DFT results

Compound; Space group; Functional; Result
Zr3Si3N8; R3; MACE-MPA-0+D3(BJ) (machine-learned potential); volume 11.6 Å³ per atom
Mn₃Nb₂O₈; C2/c, no. 15; PBE+U; formation energy from the elements -2.59 eV per atom